DFT results

formula & space group & theory & result \\
\hline
GaRh3Zn2 & P4/mmm, #123 & r2SCAN meta-GGA & avg. Bader vol. (Rh) 16.2 Å^3; avg. Bader vol. (Zn) 10.5 Å^3; avg. Bader vol. (Ga) 10.5 Å^3 \\
C7H9Cl3GaN & P-1 & r²SCAN+rVV10 shifted to the HSE06 gap & refractive index n for 589 nm light polarised at 47° to the c axis 1.61; n (λ = 589 nm, E at 12° to b) 1.75; refractive index for 589 nm light polarised at an angle of 33° to the a-axis 1.83 \\
In2NbTi3 & Cmmm, #65 & r2SCAN meta-GGA & absorption cross section per unit volume of a small sphere in water from 400 to 700 nm 13 μm²/μm³; absorption cross section per unit volume of a small sphere in water from 700 to 1350 nm 3.7 μm²/μm³ \\
monoclinic indium tantalate & - & r2SCAN meta-GGA & second-order elastic constant C11 274 GPa; second-order elastic constant C12 158 GPa; second-order elastic constant C13 157 GPa; second-order elastic constant C22 265 GPa; second-order elastic constant C23 118 GPa; second-order elastic constant C33 314 GPa \\
Cl5Cs2GeTl & Cmc21, #36 & r²SCAN+rVV10 & average net Bader charge per Cs atom 0.86 e; average net Bader charge per Tl atom 0.72 e; average net Bader charge per Ge atom 1.15 e; average net Bader charge per Cl atom -0.72 e \\
In2Mg3Sr & C2/m, #12 & r2SCAN meta-GGA & absorption cross section per unit volume of a small sphere in water from 400 to 700 nm 14 μm²/μm³; absorption cross section per unit volume of a small sphere in water from 700 to 1350 nm 4.8 μm²/μm³ \\
Cl7Mo3Se & Cm, #8 & r²SCAN+U+rVV10 shifted to the HSE06 gap & calculated offset of the absorption onset above the band gap 0.01 eV; photon energy hν at the 10 per micron onset of direct absorption 2.58 eV; direct-transition absorption coefficient α(589 nm) 0.00 per μm; ideal solar cell efficiency η (thickness L = 0.5 μm, direct absorption) 18.1 % \\
Na6Ge2S7 & C2/c & r2SCAN meta-GGA & second-order elastic constant C11 35.4 GPa; second-order elastic constant C12 17.1 GPa; second-order elastic constant C13 21.0 GPa; second-order elastic constant C22 50.6 GPa; second-order elastic constant C23 16.9 GPa; second-order elastic constant C33 41.4 GPa \\
CuHfIn & P63mc, #186 & r2SCAN meta-GGA & Drude plasma frequency 2.63 eV; vF,rms 4.86 ×10⁵ m/s; resistivity–mean free path product (ρλ) 36.9 ×10⁻¹⁶ Ω m²; minimum plasma frequency 2.07 eV; maximum plasma frequency 2.86 eV; best-axis ρλ 31.5 ×10⁻¹⁶ Ω m² \\
Ge6N11Y3 & P4bm, #100 & r2SCAN meta-GGA & average net Bader charge per Y atom 2.14 e; average net Bader charge per Ge atom 2.10 e; average net Bader charge per N atom -1.73 e \\
TiW7 & Im-3m, #229 & r2SCAN meta-GGA & Drude plasma frequency 5.82 eV; vF,rms 7.71 ×10⁵ m/s; resistivity–mean free path product (ρλ) 12.3 ×10⁻¹⁶ Ω m² \\
LaPuNBr3 & C2/m & HSE06 hybrid DFT & calculated Eg^dir 2.37 eV \\
B12GdRa & P4/mmm, #123 & r2SCAN meta-GGA & density of states at the Fermi level 0.086 per eV per atom \\
Mg2TaWO6 & R3 & r²SCAN+U & average spin moment ms per W site including the moments it induces 3 Bohr magnetons \\
CuGaPdTi & F-43m, #216 & r2SCAN meta-GGA & avg. Bader vol. (Ti) 9.9 Å^3; avg. Bader vol. (Pd) 18.8 Å^3; avg. Bader vol. (Cu) 13.8 Å^3; avg. Bader vol. (Ga) 14.0 Å^3 \\
Be3Ti & R-3m, #166 & r2SCAN meta-GGA & bulk resistivity times mean free path along the axis where the product is largest 18.0 ×10⁻¹⁶ Ω m²; charge-current spin polarization Pj -12 % \\